DFT results

When MoReS3Te (space group P3m1) is calculated with SCAN, the DOS near EF (about ±0.2 eV) is 0.350 states/eV per atom, the spin polarization near the Fermi level is 38.23 % and the largest single-site spin moment (m_max) is 0.510 μB.
When NbWO4 (space group I-4m2) (biaxial ε∥ = +1.6%, (001) plane) is calculated with r2SCAN meta-GGA, the DOS near EF (about ±0.2 eV) is 0.247 states/eV per atom, the strain energy is 13.65 meV/atom and the avg. in-plane stress (+ = tension) is 11.96 GPa.